We ran r²SCAN+rVV10 with PBEsol's Born charges and ε∞ on anatase TiO2 ((100) film at +1% biaxial strain, space group Imma, the ideal anatase cell's axes, single domain at 0 K and fixed strain) (remark: this method missed its lab check) and found that its mean static permittivity is 50.6, its static permittivity normal to the film is 52.8, its static permittivity along a is 52.8, its static permittivity along b is 70.5 and its static permittivity along c is 28.4.